HfGa2O3 (Pc) was studied in DFT-r2SCAN, where its net moment equals 0.00 μB per atom.

Within DFT-r2SCAN, Sc2Co3Ni5 (R-3m) is found to have a net moment of 0.62 μB per atom.

Hf2V3MnH2 (C2/m) was studied in DFT-r2SCAN, where its net moment equals 0.01 μB per atom.

BeFeSi (Pnma) was studied in DFT-r2SCAN, where its net moment equals 0.00 μB per atom.

In2AgY2 (P21/m) was studied in DFT-r2SCAN, where its net moment equals 0.00 μB per atom.

TiYN2 (P4/nmm) was studied in DFT-r2SCAN, where its net moment equals 0.00 μB per atom.

Within DFT-r2SCAN, LaTa5N4 (C2/m) is found to have a net moment of 0.00 μB per atom.

Within r²SCAN+U+rVV10, Co3TeO5 (P-1) is found to have a net moment of 0.00 μB per atom.

MnCaSi (P4/nmm) was studied in DFT-r2SCAN, where its net moment equals 0.00 μB per atom.

NiPd2Zn (P4/mmm) was studied in DFT-r2SCAN, where its net moment equals 0.00 μB per atom.

Within r²SCAN+rVV10, HfCa4As4 (C2/c) is found to have a net moment of 0.00 μB per atom.

Ir15Nb2Ta3 (P4/mmm) was studied in DFT-r2SCAN, where its net moment equals 0.00 μB per atom.